DFT results

GaNi5Sc2B2 in P4/mbm | r2SCAN | average QTAIM atomic volume of Sc: 9.7 Å³ | average QTAIM atomic volume of Ni: 12.9 Å³ | average QTAIM atomic volume of Ga: 14.2 Å³ | average QTAIM atomic volume of B: 8.7 Å³
Y8Ru3Au2 in Cmmm | r2SCAN | average QTAIM atomic volume of Y: 18.3 Å³ | average QTAIM atomic volume of Ru: 33.5 Å³ | average QTAIM atomic volume of Au: 41.7 Å³
PuCe6O12 in R-3 | r2SCAN+U | average QTAIM atomic volume of Ce: 17.2 Å³ | average QTAIM atomic volume of Pu: 17.1 Å³ | average QTAIM atomic volume of O: 14.7 Å³
InBi2Te4 in R-3m | r2SCAN+rVV10 | average QTAIM atomic volume of Bi: 27.4 Å³ | average QTAIM atomic volume of In: 22.5 Å³ | average QTAIM atomic volume of Te: 39.5 Å³